CCSD(T)//PBE0-D3(BJ) gives the gas-phase reaction WBr → W + Br (remark: a ground state's spin is unsure) a bond strength as the dissociation enthalpy at T = 298 K of 342.6 kJ/mol.

PBE0-D3(BJ) gives the gas-phase reaction WCl3(NMe2)3 → WCl2(NMe2)3 + Cl (remark: the functionals disagree widely) a bond strength as the dissociation enthalpy at T = 298 K of 270.7 kJ/mol and a reaction entropy at a temperature of 298 K and a pressure of 1 bar of 141 J/(mol K).

ωB97M(2)//PBE0-D3(BJ) gives the gas-phase reaction InH2(NHtBu) → InH2 + NHtBu (remark: not checked against measurements) a bond strength as the dissociation enthalpy at T = 298 K of 306.3 kJ/mol.

ωB97M(2)//PBE0-D3(BJ) gives the gas-phase reaction SnCl3(SH) → SnCl3 + SH (remark: not checked against measurements) a bond strength as the dissociation enthalpy at T = 298 K of 287.0 kJ/mol.

ωB97M(2)//PBE0-D3(BJ) gives the gas-phase reaction Al(NMe2)3 → Al(NMe2)2 + NMe2 (remark: not checked against measurements) a bond strength as the dissociation enthalpy at T = 298 K of 390.4 kJ/mol.

PBE0-D3(BJ) gives the gas-phase reaction AsCl2(hmds) → AsCl2 + hmds (hmds: bis(trimethylsilyl)amido) (remark: not checked against measurements) a bond strength as the dissociation enthalpy at T = 298 K of 304.4 kJ/mol and a reaction entropy at a temperature of 298 K and a pressure of 1 bar of 221 J/(mol K).

CCSD(T)//PBE0-D3(BJ) predicts that the gas-phase reaction Si(OEt)4 → Si(OEt)3 + OEt (remark: not checked against measurements) has a bond strength as the dissociation enthalpy at T = 298 K of 528.6 kJ/mol.

ωB97M-V//PBE0-D3(BJ) predicts that the gas-phase reaction InF3(C2H4) → InF3 + C2H4 (remark: this method missed its lab check) has a bond strength as the dissociation enthalpy at T = 298 K of 72.5 kJ/mol, a ΔG (298 K, 1 bar) of 40 kJ/mol, a ΔG (500 K, 1 bar) of 15 kJ/mol and a ΔG (700 K, 1 bar) of -8 kJ/mol.